[PBE+D3(BJ)] ZrHf2S4Se2 [P3m1], (0001) biaxial strain, ε∥ = +1%, ε⊥ = 0: electron band mass = 0.57 m₀
[rSCAN] Ga5InAs6 [P3m1]: electron band mass = 0.04 m₀
[PBE+D3] K3Na3Cu6As4 [Cm] (remark: doubtful): electron band mass = 0.31 m₀
[PBE+D3(BJ)] Cs2CdPbBr6 [Fm-3m], +2% biaxial strain parallel to (001): electron band mass = 0.27 m₀